Calculated properties

According to HSE06+BSE, orthorhombic Mg3ZnSe4 (Amm2, no. 38) ((010)-plane biaxial strain: -1%) has a n at 589 nm including e–h interaction of 2.457.

In the lab, unstrained V3Al (A15, Pm-3n) shows a band gap of 0 eV (a metal, no gap). According to DFT-HSE06, A15 V3Al (under uniaxial strain of -0.75% in the [110] direction) has a calculated Eg of 0.00 eV.

According to DFT-PBEsol, hexagonal Al5C3N (P63mc, no. 186) ((10-10)-plane biaxial strain: -3%) (remark: doubtful) has an average high-frequency dielectric constant of 7.214 and a direction-averaged n(0) of 2.686.

According to DFT-HSE06, orthorhombic TaIrRhNi (Pmmm, no. 47) (at the lattice parameters of HfIrRhNi) has an electronic density of states near the Fermi level (within about 0.2 eV) of 0.182 states/eV per atom, a spin polarisation in the vicinity of the Fermi level of -42.02 % and a largest atomic spin magnetic moment of 0.794 Bohr magnetons.

According to DFT-PBEsol, W3IrPt2 (P4/mmm) has a mean atomic volume of 15.0 Å3/atom.

According to BEEF-vdW, monoclinic Ti2HgI2Br2 (C2/m, no. 12) (remark: doubtful: it relaxed to a cell whose proportions differ from the given one's by over 8%) has an isotropic aggregate VS of 1.173 km/s and a Debye temperature ΘD from the average sound velocity of 118.7 K.

According to DFT-PBEsol, CaMg2NBi (P4/mmm) has a bulk modulus B0 of 70 GPa.

According to DFT-PBEsol, triclinic Cd2Mg3ZnSe6 (P1, no. 1) has an εs of 8.8.

According to DFT-r2SCAN, monoclinic MnHgCl2 (C2/m, no. 12) ((010)-plane biaxial strain: +2.4%) has a calculated Eg of 1.64 eV.

According to DFT-HSE06, hexagonal dipotassium diselenide (P63/mmc, no. 194) has a crystal density of 2.810 g/cm3, a mean nearest-neighbour distance of 2.896 Å, a unit-cell edge length a of 5.279 Å, a lattice parameter c of 11.56 Å and an average distance from the Se site to its first coordination shell of 2.413 Å.

At the PET-MAD-S 1.6 (machine-learned potential) level, rhombohedral Ge4SSe3 (R-3m, no. 166) shows a formation energy of -0.14 eV atom⁻¹.

At the DFT-HSE06 level, HgGaAlS3Se (P1) (-2% biaxial strain in the (010) plane) shows a calculated Eg of 2.53 eV.

At the SG4 level, rhombohedral Sn3Si5Ge8 (R3m, no. 160) shows an electronic density of states near the Fermi level (within about 0.4 eV) of 0.098 states/eV per atom.

According to HISS+SOC, tetragonal YScCdAg (P4mm, no. 99) has a calculated Eg of 0.00 eV.

According to DFT-r2SCAN, tetragonal ScAl4As5 (I-4, no. 82) (remark: without LO-TO splitting) has an ω_max(Γ) of 344 cm⁻¹.

At the DFT-r2SCAN level, trigonal KScS2 (P-3m1, no. 164) shows a crystal density of 2.638 g/cm3, a mean nearest-neighbour distance of 2.758 Å, a unit-cell edge length a of 3.806 Å, a lattice parameter c of 7.435 Å and an average K-site bond length (6 nearest neighbors) of 3.177 Å.

According to DFT-PBEsol, rhombohedral barium hexafluoronickelate(IV) (R-3m, no. 166) (+2% [1-100] uniaxial strain, lateral dimensions fixed) has a calculated minimum direct band gap of 1.451 eV.

According to PBEsol on HSE06 bands+SOC, rhombohedral boron monoselenide (R-3m, no. 166) (external pressure of 1.5 GPa) (remark: doubtful) has a hole mobility at 300 K averaged over x, y and z of 472.0 cm² V⁻¹ s⁻¹ and an out-of-plane (c-axis) hole mobility at 300 K of 790.8 cm² V⁻¹ s⁻¹.

At the PBE0 level, Y2ScInN4 (Cmmm) (+1.2% biaxial strain in the (001) plane) shows a calculated minimum direct band gap of 2.538 eV.

According to MACE-MPA-0 (machine-learned potential), NdInOSe2 (P4/nmm) has a formation energy of -1.80 eV atom⁻¹.

According to DFT-HSE06, Ca2Ni3Sn (R-3m) has a calculated Eg of 0.00 eV.

At the MACE-MPA-0 (machine-learned potential) level, Nb3PtN (Pmmm) shows a formation energy of -0.69 eV atom⁻¹.

At the MACE-MPA-0 (machine-learned potential) level, D022 NbAl3 (I4/mmm) (-1.6% biaxial strain in the (110) plane) shows a mean atomic volume of 15.0 Å3/atom.

According to rVV10, Mn3MoS8 (R-3m) (remark: doubtful) has an electronic density of states near the Fermi level (within about 0.4 eV) of 0.476 states/eV per atom, a spin polarisation in the vicinity of the Fermi level of -39.65 %, a polycrystalline shear modulus in the Voigt-Reuss-Hill approximation of 18.12 GPa, a Young's modulus (Voigt–Reuss–Hill average) of 46.78 GPa, an elastic stiffness constant C11 of 104.3 GPa and an elastic stiffness constant C12 of 20.12 GPa.